Computed values

[r2SCAN] β-BiF3: highest phonon frequency = 476 cm-1, highest longitudinal phonon frequency at gamma = 475 cm-1, mean phonon frequency = 204 cm-1, Debye temperature of the mean phonon frequency = 392 K, widest phonon gap = 0 cm-1, zero point energy = 38.0 meV/atom
[r2SCAN] BaSiO3 (space group P212121): highest phonon frequency = 1080 cm-1, highest longitudinal phonon frequency at gamma = 1080 cm-1, mean phonon frequency = 415 cm-1, Debye temperature of the mean phonon frequency = 796 K, widest phonon gap = 138 cm-1, zero point energy = 77.1 meV/atom
[r2SCAN+rVV10] Sn4SeS5 (space group C2/m): highest phonon frequency = 292 cm-1, mean phonon frequency = 154 cm-1, Debye temperature of the mean phonon frequency = 296 K, widest phonon gap = 7 cm-1, zero point energy = 28.7 meV/atom, isochoric specific heat at 298 K = 0.331 J/(g K)
[r2SCAN] TiCrAs (space group P-62m): highest phonon frequency = 345 cm-1, mean phonon frequency = 207 cm-1, Debye temperature of the mean phonon frequency = 398 K, widest phonon gap = 8 cm-1, zero point energy = 38.6 meV/atom, isochoric specific heat at 298 K = 0.391 J/(g K)
[r2SCAN+rVV10] Cs2NaBi (space group P63/mmc): highest phonon frequency = 141 cm-1, highest longitudinal phonon frequency at gamma = 141 cm-1, mean phonon frequency = 68 cm-1, Debye temperature of the mean phonon frequency = 131 K, widest phonon gap = 30 cm-1, zero point energy = 12.7 meV/atom
[r2SCAN] YZrF7 (space group P21): highest phonon frequency = 639 cm-1, highest longitudinal phonon frequency at gamma = 638 cm-1
[r2SCAN+rVV10] SrGeSe2 (space group C2/c): highest phonon frequency = 220 cm-1, highest longitudinal phonon frequency at gamma = 220 cm-1, mean phonon frequency = 118 cm-1, Debye temperature of the mean phonon frequency = 226 K, widest phonon gap = 0 cm-1, zero point energy = 21.9 meV/atom
[r2SCAN] Ir3Sn7 (space group Im-3m) (remark: may be too low, without LO-TO splitting): highest phonon frequency = 229 cm-1